{"compound": "amorphous InGaZnO4 generated with a cooling rate of 270 K/ps", "system": "In atom (with a share of the trapped electrons; neighbours O at 2.11, 2.18, 2.19, 2.44 and 2.58 Å; nearest metal Ga at 2.72 Å; 1.71 Å from the defect) at an O vacancy (charge 0; the missing O was bonded to 2 In and 1 Ga; nearest metals Ga at 1.6 Å, In at 1.7 Å, In at 2.5 Å, In at 3.5 Å and In at 3.5 Å)", "method": "LAK on r2SCAN geometries", "remark": "such values missed their lab check, which had only other elements; a learned potential made the glass", "quadrupole coupling C_Q of ¹¹⁵In [MHz]": 163, "field-gradient asymmetry η": 0.48}